Relaxed structures from a DFT study of these cases:
- an O dangling bond (backed by one Si) with added OH near the interface of SiO2 on Si0.75Ge0.25(001) strained to Si
- an O dangling bond (backed by one Si) near the interface of SiO2 on Si0.75Ge0.25(001) strained to Si

They can include metastable forms and reference structures, such as a clean host or a free molecule. Learned potentials proposed many of the starting structures, and made any amorphous part.

A periodic cell (Ge20H6O70Si113), relaxed in r2SCAN:
209
Lattice="10.8886 0 0 0 10.8886 0 0.5327 0.1803 30.2467" pbc="T T T"
O 2.814 8.204 0.158
O 8.319 2.717 0.263
Si 4.395 4.114 0.627
Si 1.657 7.107 0.597
Si 3.935 9.325 0.633
Si 1.28 1.29 0.711
Si 9.14 9.11 0.745
Si 7.241 1.572 0.774
Si 7.45 7.383 0.761
Si 9.423 3.79 0.865
Si 2.81 5.417 1.844
Si 5.579 8.207 1.945
Si 2.824 0.048 1.971
Si 8.305 5.534 1.987
Si 0.092 8.207 1.966
Si 5.672 2.776 2.056
Si 8.288 10.852 2.097
Si 0.042 2.611 2.183
Si 4.212 1.407 3.329
Si 1.5 4.074 3.319
Si 4.202 6.776 3.258
Si 1.468 9.558 3.342
Si 6.987 4.154 3.407
Si 9.699 6.812 3.381
Si 6.851 9.553 3.411
Si 9.61 1.278 3.522
Si 2.874 2.764 4.713
Si 2.869 8.175 4.651
Si 8.297 8.191 4.715
Si 8.308 2.758 4.78
Ge 0.14 5.414 4.761
Ge 5.526 5.451 4.751
Ge 0.123 10.822 4.843
Ge 5.508 10.914 4.79
Ge 1.538 6.836 6.13
Ge 6.945 6.841 6.147
Si 4.155 9.501 6.139
Ge 1.519 1.396 6.151
Ge 6.931 1.411 6.178
Si 4.189 4.079 6.162
Si 9.663 4.06 6.178
Si 9.611 9.479 6.194
Si 2.869 5.449 7.544
Si 8.305 5.43 7.521
Si 5.544 8.196 7.528
Si 11.007 8.154 7.532
Si 2.846 10.873 7.531
Si 8.294 10.888 7.548
Si 11.016 2.726 7.557
Si 5.55 2.758 7.551
Si 4.188 1.379 8.871
Si 9.641 1.37 8.918
Si 1.515 4.068 8.894
Si 6.953 4.083 8.901
Si 4.208 6.831 8.911
Si 9.655 6.789 8.881
Si 1.481 9.514 8.889
Si 6.918 9.535 8.895
Si 8.299 8.161 10.218
Si 2.887 2.738 10.269
Si 8.304 2.746 10.295
Ge 5.577 5.439 10.292
Ge 11.007 5.402 10.273
Si 2.854 8.199 10.277
Ge 5.527 10.909 10.271
Ge 11 10.86 10.296
Si 9.601 9.47 11.643
Ge 1.541 1.369 11.68
Ge 6.894 1.415 11.702
Si 4.224 4.066 11.694
Si 9.663 4.061 11.708
Ge 1.52 6.787 11.675
Ge 6.984 6.829 11.697
Si 4.171 9.564 11.686
Si 10.941 8.099 13.005
Si 5.564 8.231 13
Si 8.229 10.821 12.981
Si 11.053 2.719 13.05
Si 2.919 5.428 13.072
Si 8.342 5.43 13.099
Si 2.865 10.902 13.136
Si 5.541 2.781 13.163
Si 9.617 1.284 14.239
Si 1.427 9.422 14.31
Si 1.569 4.054 14.419
Si 4.279 6.879 14.377
Si 6.889 9.524 14.426
Si 6.983 4.133 14.504
Si 9.656 6.797 14.501
Si 4.19 1.419 14.564
Si 10.907 10.748 15.574
Si 8.389 2.649 15.689
Si 2.813 8.153 15.7
Ge 11.102 5.411 15.823
Si 8.284 8.22 15.803
Ge 5.779 5.734 15.854
Ge 5.588 10.914 15.899
Si 3.038 2.968 15.964
O 1.087 0.894 16.271
Si 10.087 3.612 16.979
Si 7.314 1.159 17.133
Si 4.223 4.597 17.106
Si 1.828 6.573 17.13
Si 3.962 9.614 17.087
Si 9.434 9.759 17.091
Si 0.812 1.992 17.433
O 2.321 2.609 17.459
Ge 6.949 7.189 17.501
O 8.379 10.904 17.644
O 3.038 5.601 17.663
H 3.031 10.54 17.79
H 9.664 3.974 18.343
O 6.825 2.023 18.426
O 5.035 3.988 18.383
O 1.124 7.223 18.447
O 10.013 8.978 18.414
Si 5.343 8.572 18.604
O 11.181 1.168 18.729
Si 6.364 3.419 19.1
O 7.584 4.494 19.118
O 9.609 6.436 19.196
Si 10.651 7.69 19.174
Si 8.028 6.046 19.38
O 5.941 9.867 19.441
O 4.758 7.544 19.751
Si 10.943 1.248 20.326
O 5.959 3.107 20.616
O 9.364 1.225 20.736
O 11.056 8.164 20.665
O 0.749 2.634 20.767
Si 5.649 10.428 20.939
O 4.669 0.822 20.996
O 7.755 6.33 20.971
O 0.728 10.803 20.966
O 3.37 3.079 21.129
Si 4.784 2.376 21.441
Si 4.559 7.687 21.359
O 7.058 10.908 21.544
Si 10.955 9.47 21.616
Si 1.874 3.352 21.662
O 1.582 4.955 21.651
O 3.036 7.267 21.706
Si 8.608 0.289 21.84
O 4.924 9.223 21.759
O 9.377 9.754 21.869
O 5.529 6.704 22.188
Si 7.02 6.135 22.41
Si 2.335 6.076 22.553
O 6.986 4.583 22.889
O 5.229 2.548 22.987
O 0.804 9.186 23.015
O 1.886 2.646 23.154
O 8.709 0.997 23.279
O 3.492 5.271 23.336
O 0.479 2.435 23.513
O 1.336 6.704 23.649
O 7.708 6.996 23.599
Si 6.199 3.526 23.845
Si 0.67 8.075 24.178
H 0.571 2.514 24.477
O 10.021 7.768 24.482
Si 8.082 1.238 24.736
O 7.202 2.593 24.704
O 5.321 4.368 24.908
Si 3.911 5.149 24.88
Si 8.585 7.242 24.936
O 7.195 10.828 25.168
O 4.077 6.624 25.518
O 1.362 8.616 25.515
O 2.732 4.318 25.596
O 9.332 1.475 25.746
O 8.728 5.835 25.748
O 7.961 8.386 25.91
O 5.443 8.866 25.967
H 2.817 10.611 26.079
Si 6.892 9.579 26.166
O 0.747 2.714 26.348
Si 4.546 7.685 26.643
Si 2.141 9.447 26.661
Si 2.032 3.599 26.838
Si 10.148 2.262 26.89
O 9.363 3.639 27.236
Si 8.964 5.219 27.228
O 3.248 8.416 27.286
O 3.107 2.627 27.551
O 5.284 4.163 27.65
O 6.942 10.204 27.667
O 5.39 6.847 27.757
O 1.084 9.972 27.774
O 1.585 4.752 27.864
O 10.172 6.062 27.932
O 5.36 1.455 27.968
O 10.365 1.219 28.111
O 7.593 5.381 28.057
Si 4.556 2.831 28.239
Si 6.009 5.46 28.326
Si 6.151 0.251 28.725
Si 0.558 5.555 28.806
Si 11.025 10.782 28.803
O 9.909 9.771 29.413
O 1.379 6.76 29.505
O 5.102 10.209 29.539
H 7.701 7.322 29.574
O 7.211 0.964 29.707
O 4.403 3.128 29.829
O 10.88 4.51 29.887
O 5.753 5.376 29.933
H 2.328 2.422 29.971
O 0.968 0.348 30.107

A periodic cell (Ge20H6O70Si113), relaxed in r2SCAN:
209
Lattice="10.8886 0 0 0 10.8886 0 0.5327 0.1803 30.2467" pbc="T T T"
O 2.83 8.205 0.142
O 8.337 2.716 0.254
Si 4.423 4.116 0.614
Si 1.674 7.108 0.584
Si 3.955 9.325 0.614
Si 1.3 1.3 0.702
Si 9.163 9.111 0.739
Si 7.264 1.57 0.77
Si 7.469 7.386 0.753
Si 9.441 3.791 0.851
Si 2.83 5.416 1.828
Si 5.596 8.21 1.933
Si 2.843 0.05 1.955
Si 5.693 2.779 2.049
Si 8.324 5.535 1.976
Si 0.113 8.207 1.959
Si 8.31 10.853 2.093
Si 0.058 2.615 2.175
Si 4.217 6.778 3.246
Si 4.227 1.41 3.317
Si 1.517 4.078 3.307
Si 1.487 9.562 3.331
Si 7.005 4.158 3.399
Si 9.715 6.814 3.372
Si 6.866 9.555 3.401
Si 9.628 1.282 3.517
Si 2.884 8.177 4.641
Si 2.888 2.766 4.702
Ge 5.54 5.454 4.74
Si 8.31 8.193 4.705
Ge 5.521 0.028 4.78
Si 8.322 2.761 4.774
Ge 0.155 5.416 4.751
Ge 0.14 10.824 4.834
Ge 1.532 1.401 6.143
Ge 1.549 6.84 6.12
Ge 6.956 6.845 6.138
Si 4.167 9.504 6.13
Ge 6.941 1.414 6.169
Si 4.199 4.083 6.151
Si 9.675 4.064 6.171
Si 9.623 9.482 6.184
Si 0.137 2.729 7.55
Si 5.557 2.761 7.542
Si 8.314 5.433 7.513
Si 2.878 5.451 7.534
Si 5.554 8.198 7.519
Si 11.015 8.156 7.524
Si 2.856 10.876 7.522
Si 8.304 10.89 7.539
Si 4.194 1.384 8.864
Si 9.648 1.373 8.909
Si 1.523 4.073 8.887
Si 6.959 4.087 8.892
Si 4.215 6.834 8.902
Si 9.662 6.793 8.874
Si 1.488 9.518 8.879
Si 6.926 9.538 8.887
Si 8.304 8.164 10.212
Si 2.889 2.741 10.263
Si 8.308 2.748 10.285
Ge 5.581 5.441 10.283
Ge 11.011 5.404 10.265
Si 2.859 8.203 10.267
Ge 5.533 10.912 10.262
Ge 11.004 10.861 10.288
Si 9.604 9.475 11.639
Ge 1.54 1.373 11.674
Ge 6.899 1.417 11.696
Si 4.226 4.07 11.686
Si 9.663 4.064 11.698
Ge 1.521 6.794 11.665
Ge 6.985 6.833 11.69
Si 4.173 9.569 11.676
Si 11.041 2.716 13.043
Si 10.944 8.104 13
Si 5.564 8.239 12.99
Si 8.229 10.823 12.981
Si 2.917 5.433 13.06
Si 8.341 5.431 13.09
Si 2.865 10.905 13.128
Si 5.543 2.782 13.154
Si 9.607 1.286 14.249
Si 1.425 9.431 14.31
Si 1.558 4.057 14.398
Si 4.274 6.889 14.363
Si 6.885 9.528 14.426
Si 6.982 4.133 14.497
Si 9.653 6.802 14.492
Si 4.191 1.419 14.554
Si 10.901 10.749 15.582
Si 8.374 2.649 15.702
Si 2.814 8.162 15.695
Ge 11.095 5.411 15.808
Ge 5.776 5.742 15.831
Si 8.279 8.219 15.8
Si 3.029 2.974 15.931
Ge 5.585 10.919 15.904
O 1.08 0.894 16.281
Si 10.079 3.62 16.974
Si 4.211 4.603 17.064
Si 1.821 6.575 17.108
Si 3.966 9.613 17.095
Si 9.424 9.754 17.098
Si 7.302 1.161 17.16
Si 0.815 2.009 17.426
O 2.323 2.627 17.435
Ge 6.945 7.174 17.493
O 3.032 5.605 17.639
O 8.376 10.905 17.654
H 3.033 10.535 17.801
O 5.017 3.972 18.329
H 9.648 3.979 18.338
O 1.111 7.214 18.426
O 9.995 8.962 18.422
O 6.802 2.003 18.468
Si 5.352 8.561 18.607
O 11.209 1.207 18.743
Si 6.305 3.404 19.112
O 7.536 4.469 19.163
O 9.597 6.401 19.165
Si 10.635 7.659 19.158
Si 8.014 6.021 19.373
O 5.96 9.843 19.462
O 4.763 7.526 19.747
Si 10.923 1.211 20.327
O 5.793 3.128 20.604
O 9.333 1.154 20.693
O 11.042 8.102 20.66
O 0.66 2.583 20.888
O 0.701 10.743 20.924
O 4.664 0.777 21.016
O 7.774 6.341 20.962
Si 5.653 10.394 20.96
O 3.228 2.9 21.33
Si 4.572 7.654 21.357
Si 4.717 2.323 21.494
Si 10.941 9.416 21.596
O 7.046 10.884 21.596
O 1.585 4.96 21.651
O 3.047 7.248 21.705
Si 8.608 0.237 21.829
Si 1.751 3.348 21.785
O 4.942 9.181 21.776
O 9.361 9.694 21.854
O 5.536 6.654 22.171
Si 7.036 6.109 22.394
Si 2.354 6.064 22.564
O 7.026 4.546 22.841
O 5.265 2.503 23.005
O 0.796 9.166 23
O 8.797 0.966 23.256
O 3.508 5.241 23.331
O 1.446 3.048 23.383
O 1.493 1.589 23.523
O 7.707 6.969 23.595
O 1.372 6.699 23.668
Si 6.248 3.503 23.823
H 0.662 1.455 24.003
Si 0.678 8.063 24.176
O 10.03 7.736 24.458
Si 8.151 1.222 24.712
O 7.272 2.577 24.667
O 5.386 4.371 24.878
Si 3.969 5.144 24.869
Si 8.595 7.217 24.925
O 7.262 10.818 25.153
O 4.149 6.635 25.467
O 1.351 8.636 25.508
O 2.82 4.329 25.633
O 9.422 1.462 25.69
O 8.736 5.811 25.733
O 7.986 8.368 25.899
O 5.476 8.885 25.962
H 2.843 10.602 26.07
Si 6.934 9.577 26.157
O 0.797 2.719 26.374
Si 4.586 7.685 26.617
Si 2.164 9.44 26.652
Si 2.08 3.593 26.84
Si 10.203 2.259 26.862
O 9.371 3.611 27.207
Si 8.992 5.195 27.21
O 3.27 8.393 27.251
O 3.151 2.611 27.552
O 5.327 4.155 27.637
O 5.426 6.841 27.73
O 6.989 10.203 27.657
O 1.122 9.963 27.78
O 1.648 4.749 27.878
O 10.214 6.034 27.894
O 5.41 1.452 27.954
O 10.374 1.197 28.08
O 7.631 5.376 28.057
Si 4.599 2.823 28.228
Si 6.044 5.457 28.311
Si 6.187 0.243 28.715
Si 0.592 5.545 28.791
Si 11.049 10.781 28.79
O 9.937 9.767 29.407
O 1.387 6.764 29.498
O 5.128 10.199 29.517
H 7.723 7.327 29.565
O 7.237 0.948 29.711
O 4.45 3.12 29.819
O 10.897 4.506 29.871
O 5.774 5.382 29.917
H 2.359 2.44 29.975
O 0.985 0.368 30.091

A periodic cell (Ge20H6O70Si113), relaxed in r2SCAN:
209
Lattice="10.8886 0 0 0 10.8886 0 0.5327 0.1803 30.2467" pbc="T T T"
O 2.826 8.201 0.147
O 8.331 2.715 0.256
Si 4.416 4.113 0.619
Si 1.671 7.1 0.584
Si 3.949 9.322 0.623
Si 1.294 1.293 0.712
Si 9.154 9.11 0.737
Si 7.256 1.57 0.77
Si 7.461 7.382 0.753
Si 9.435 3.788 0.858
Si 2.825 5.414 1.835
Si 5.59 8.206 1.938
Si 2.838 0.046 1.964
Si 8.316 5.532 1.98
Si 0.105 8.202 1.954
Si 5.687 2.776 2.052
Si 8.3 10.85 2.094
Si 0.05 2.61 2.181
Si 4.222 1.408 3.324
Si 1.51 4.075 3.312
Si 4.211 6.776 3.252
Si 1.477 9.556 3.333
Si 6.998 4.155 3.403
Si 9.708 6.812 3.374
Si 6.86 9.552 3.405
Si 9.618 1.278 3.521
Si 2.876 8.174 4.645
Si 2.881 2.763 4.707
Ge 5.534 5.451 4.746
Si 8.304 8.191 4.709
Si 8.315 2.758 4.779
Ge 0.148 5.414 4.755
Ge 0.132 10.819 4.837
Ge 5.515 10.914 4.785
Ge 1.524 1.397 6.146
Ge 1.542 6.838 6.125
Ge 6.95 6.843 6.143
Si 4.159 9.502 6.134
Ge 6.934 1.412 6.175
Si 4.192 4.081 6.157
Si 9.668 4.062 6.175
Si 9.616 9.48 6.19
Si 5.55 2.759 7.549
Si 2.871 5.45 7.54
Si 8.307 5.431 7.518
Si 5.547 8.196 7.524
Si 11.008 8.155 7.529
Si 2.848 10.875 7.527
Si 8.297 10.889 7.545
Si 11.019 2.727 7.553
Si 4.186 1.382 8.869
Si 9.641 1.373 8.915
Si 1.515 4.071 8.892
Si 6.952 4.086 8.898
Si 4.208 6.833 8.907
Si 9.655 6.792 8.88
Si 1.481 9.517 8.885
Si 6.918 9.537 8.892
Si 8.297 8.164 10.218
Si 2.882 2.74 10.269
Si 8.301 2.748 10.291
Ge 5.575 5.441 10.29
Ge 11.004 5.403 10.271
Si 2.852 8.202 10.273
Ge 5.525 10.911 10.268
Ge 10.997 10.861 10.295
Si 9.596 9.475 11.644
Ge 1.533 1.373 11.681
Ge 6.891 1.417 11.701
Si 4.219 4.069 11.693
Si 9.656 4.065 11.705
Ge 1.514 6.793 11.671
Ge 6.978 6.834 11.697
Si 4.166 9.569 11.683
Si 10.936 8.104 13.005
Si 5.557 8.239 12.998
Si 8.221 10.824 12.985
Si 11.036 2.718 13.051
Si 2.91 5.433 13.067
Si 8.335 5.433 13.098
Si 2.858 10.906 13.135
Si 5.536 2.783 13.161
Si 9.599 1.288 14.253
Si 1.417 9.431 14.314
Si 1.552 4.059 14.408
Si 4.268 6.888 14.371
Si 6.879 9.53 14.433
Si 6.975 4.135 14.504
Si 9.646 6.803 14.5
Si 4.184 1.421 14.561
Si 10.894 10.751 15.585
Si 8.368 2.651 15.708
Si 2.805 8.161 15.699
Ge 11.088 5.414 15.819
Ge 5.769 5.743 15.841
Si 8.274 8.224 15.807
Si 3.023 2.976 15.942
Ge 5.578 10.921 15.911
O 1.075 0.901 16.276
Si 10.073 3.62 16.982
Si 4.205 4.606 17.078
Si 1.813 6.579 17.121
Si 3.956 9.613 17.097
Si 9.419 9.761 17.105
Si 7.294 1.165 17.166
Si 0.808 2.007 17.431
O 2.316 2.625 17.444
Ge 6.94 7.179 17.499
O 3.025 5.608 17.649
O 8.368 10.909 17.66
H 3.023 10.536 17.803
O 5.011 3.979 18.345
H 9.642 3.98 18.345
O 1.107 7.224 18.438
O 9.991 8.97 18.428
O 6.797 2.011 18.473
Si 5.343 8.566 18.611
O 11.199 1.192 18.739
Si 6.304 3.412 19.121
O 7.535 4.478 19.166
O 9.595 6.412 19.177
Si 10.632 7.672 19.171
Si 8.013 6.029 19.38
O 5.944 9.856 19.455
O 4.762 7.533 19.757
Si 10.936 1.22 20.329
O 5.804 3.136 20.618
O 9.351 1.177 20.712
O 11.036 8.125 20.671
O 0.695 2.597 20.849
O 0.72 10.759 20.934
O 4.67 0.787 21.032
O 7.769 6.347 20.969
Si 5.66 10.406 20.959
O 3.242 2.919 21.346
Si 4.578 7.668 21.368
Si 4.727 2.333 21.508
O 1.601 4.991 21.611
Si 10.955 9.438 21.613
O 7.064 10.889 21.57
O 3.05 7.279 21.723
Si 8.616 0.263 21.844
Si 1.758 3.38 21.762
O 4.961 9.192 21.783
O 9.381 9.727 21.89
O 5.534 6.659 22.181
Si 7.036 6.117 22.403
Si 2.35 6.081 22.557
O 7.031 4.555 22.856
O 5.274 2.513 23.021
O 0.821 9.169 23.007
O 8.748 1.002 23.267
O 1.399 3.119 23.349
O 3.497 5.253 23.331
O 1.43 1.671 23.578
O 7.705 6.981 23.6
O 1.353 6.693 23.662
Si 6.248 3.518 23.84
Si 0.679 8.065 24.177
H 1.186 1.69 24.517
O 10.027 7.759 24.46
Si 8.122 1.233 24.729
O 7.256 2.599 24.709
O 5.379 4.397 24.881
Si 3.953 5.149 24.868
Si 8.595 7.234 24.928
O 7.224 10.827 25.153
O 4.106 6.634 25.488
O 1.357 8.615 25.519
O 2.816 4.3 25.62
O 9.376 1.443 25.735
O 8.743 5.83 25.739
O 7.98 8.383 25.901
O 5.465 8.873 25.959
H 2.825 10.6 26.065
Si 6.917 9.581 26.155
O 0.805 2.668 26.322
Si 4.573 7.683 26.625
Si 2.156 9.435 26.659
Si 2.063 3.579 26.826
Si 10.198 2.251 26.859
O 9.416 3.632 27.199
Si 8.99 5.205 27.213
O 3.27 8.406 27.27
O 3.123 2.608 27.566
O 5.299 4.151 27.638
O 5.421 6.835 27.73
O 6.969 10.203 27.658
O 1.583 4.733 27.839
O 1.111 9.965 27.78
O 10.185 6.058 27.928
O 5.385 1.448 27.96
O 7.616 5.347 28.044
O 10.397 1.218 28.097
Si 4.577 2.82 28.237
Si 6.031 5.446 28.308
Si 6.172 0.244 28.718
Si 0.574 5.543 28.793
Si 11.047 10.785 28.798
O 9.926 9.776 29.407
O 1.405 6.744 29.488
O 5.121 10.199 29.528
H 7.712 7.317 29.566
O 7.227 0.955 29.706
O 4.433 3.118 29.826
O 10.897 4.505 29.882
O 5.768 5.373 29.916
H 2.344 2.433 29.98
O 0.987 0.353 30.103

A periodic cell (Ge20H6O70Si113), relaxed in HSE06:
209
Lattice="10.8886 0 0 0 10.8886 0 0.5327 0.1803 30.2467" pbc="T T T"
O 2.832 8.195 0.178
O 8.325 2.717 0.291
Si 4.42 4.121 0.63
Si 1.678 7.095 0.608
Si 3.951 9.317 0.648
Si 1.296 1.283 0.725
Si 7.253 1.568 0.792
Si 7.471 7.382 0.786
Si 9.162 9.113 0.759
Si 9.43 3.787 0.887
Si 2.835 5.417 1.855
Si 2.831 0.034 1.985
Si 8.315 5.53 2.01
Si 0.107 8.196 1.973
Si 5.594 8.203 1.959
Si 5.68 2.773 2.064
Si 8.301 10.849 2.111
Si 0.054 2.603 2.192
Si 4.216 1.405 3.333
Si 1.515 4.07 3.32
Si 4.214 6.777 3.271
Si 6.992 4.15 3.418
Si 9.709 6.812 3.391
Si 1.477 9.547 3.352
Si 6.863 9.55 3.419
Si 9.619 1.277 3.533
Si 2.881 2.761 4.717
Si 2.878 8.171 4.659
Si 8.305 8.19 4.719
Si 8.314 2.756 4.786
Ge 0.152 5.409 4.763
Ge 5.532 5.447 4.76
Ge 0.13 10.815 4.848
Ge 5.513 10.913 4.793
Ge 1.543 6.833 6.135
Si 4.159 9.5 6.142
Ge 1.523 1.395 6.154
Ge 6.934 1.41 6.182
Si 4.189 4.077 6.166
Si 9.668 4.06 6.18
Ge 6.95 6.841 6.151
Si 9.613 9.477 6.2
Si 2.871 5.445 7.547
Si 8.309 5.428 7.521
Si 5.546 8.196 7.529
Si 11.007 8.151 7.533
Si 2.849 10.871 7.532
Si 8.295 10.886 7.55
Si 11.016 2.725 7.558
Si 5.549 2.758 7.552
Si 4.186 1.381 8.869
Si 9.638 1.372 8.915
Si 1.514 4.068 8.893
Si 6.953 4.083 8.897
Si 4.206 6.832 8.908
Si 9.653 6.79 8.879
Si 1.48 9.513 8.884
Si 6.918 9.535 8.893
Si 8.296 8.161 10.213
Si 2.882 2.737 10.265
Si 8.299 2.745 10.288
Ge 5.574 5.438 10.285
Ge 11.003 5.403 10.269
Si 2.849 8.2 10.271
Ge 5.525 10.91 10.266
Ge 10.995 10.858 10.289
Si 9.594 9.471 11.637
Ge 1.532 1.369 11.673
Ge 6.889 1.416 11.701
Si 4.217 4.066 11.684
Si 9.652 4.063 11.698
Ge 1.513 6.792 11.671
Ge 6.976 6.832 11.691
Si 4.161 9.568 11.676
Si 11.032 2.716 13.036
Si 10.933 8.107 13
Si 5.55 8.237 12.986
Si 8.222 10.817 12.978
Si 2.912 5.429 13.058
Si 8.331 5.429 13.087
Si 2.856 10.902 13.128
Si 5.529 2.782 13.154
Si 9.603 1.285 14.237
Si 1.417 9.432 14.309
Si 1.549 4.054 14.388
Si 4.264 6.886 14.359
Si 6.872 9.525 14.417
Si 6.97 4.134 14.489
Si 9.637 6.804 14.484
Si 4.177 1.418 14.551
Si 10.888 10.751 15.574
Si 8.365 2.647 15.678
Si 2.805 8.157 15.689
Ge 11.086 5.413 15.788
Ge 5.767 5.744 15.828
Si 8.256 8.213 15.791
Si 3.01 2.972 15.926
Ge 5.574 10.916 15.893
O 1.057 0.882 16.298
Si 10.065 3.622 16.947
Si 7.293 1.165 17.138
Si 4.197 4.601 17.057
Si 1.808 6.571 17.1
Si 3.957 9.607 17.087
Si 9.404 9.753 17.074
Si 0.795 2.014 17.424
O 2.302 2.628 17.423
Ge 6.932 7.174 17.497
O 3.018 5.602 17.625
O 8.363 10.907 17.626
H 3.023 10.531 17.785
O 5.013 3.977 18.317
H 9.622 3.999 18.301
O 6.799 2.02 18.436
O 1.091 7.211 18.41
O 9.982 8.956 18.385
Si 5.336 8.566 18.611
O 11.184 1.244 18.754
Si 6.302 3.41 19.096
Si 10.624 7.672 19.145
O 7.53 4.476 19.153
O 9.586 6.416 19.176
Si 8.009 6.023 19.38
O 5.935 9.855 19.452
O 4.759 7.541 19.762
Si 10.923 1.246 20.341
O 5.798 3.126 20.587
O 11.037 8.147 20.632
O 9.342 1.198 20.73
O 0.681 2.611 20.885
O 0.705 10.777 20.924
O 4.66 0.788 21.014
O 7.768 6.326 20.969
Si 5.652 10.41 20.951
O 3.239 2.927 21.317
Si 4.581 7.677 21.371
Si 4.719 2.334 21.482
O 1.605 4.994 21.635
Si 10.941 9.448 21.584
O 7.054 10.897 21.558
O 3.059 7.276 21.727
Si 8.605 0.261 21.839
Si 1.768 3.384 21.773
O 4.952 9.204 21.78
O 9.366 9.726 21.849
O 5.551 6.689 22.188
Si 7.041 6.119 22.408
Si 2.352 6.092 22.569
O 7.004 4.563 22.866
O 5.263 2.513 22.992
O 0.795 9.175 22.98
O 8.743 0.961 23.278
O 1.456 3.102 23.362
O 3.495 5.272 23.352
O 1.517 1.692 23.619
O 7.736 6.968 23.6
O 1.352 6.718 23.659
Si 6.227 3.508 23.83
Si 0.677 8.091 24.167
H 1.227 1.706 24.541
O 10.034 7.781 24.485
Si 8.116 1.228 24.732
O 7.243 2.584 24.68
O 5.348 4.353 24.887
Si 3.947 5.146 24.884
Si 8.605 7.241 24.936
O 7.221 10.833 25.184
O 4.142 6.623 25.501
O 1.375 8.667 25.485
O 2.792 4.335 25.647
O 9.369 1.468 25.727
O 8.762 5.846 25.756
O 7.97 8.387 25.898
O 5.462 8.874 25.992
H 2.851 10.615 26.115
Si 6.912 9.583 26.177
O 0.806 2.671 26.344
Si 4.574 7.676 26.643
Si 2.159 9.442 26.663
Si 2.06 3.585 26.847
Si 10.194 2.255 26.863
O 9.417 3.638 27.207
Si 8.999 5.212 27.225
O 3.254 8.386 27.263
O 3.138 2.621 27.565
O 5.324 4.146 27.656
O 6.961 10.203 27.679
O 5.411 6.83 27.755
O 1.099 9.952 27.778
O 1.579 4.714 27.881
O 10.196 6.053 27.947
O 5.381 1.448 27.996
O 7.623 5.365 28.049
O 10.384 1.202 28.083
Si 4.583 2.828 28.252
Si 6.041 5.448 28.325
Si 6.171 0.243 28.744
Si 0.574 5.538 28.823
Si 11.045 10.78 28.797
O 9.936 9.776 29.431
O 1.412 6.73 29.519
H 7.726 7.31 29.601
O 5.128 10.2 29.561
O 7.227 0.954 29.729
O 4.42 3.143 29.834
O 10.883 4.516 29.915
O 5.785 5.37 29.931
H 2.381 2.425 30.017
O 0.994 0.368 30.086
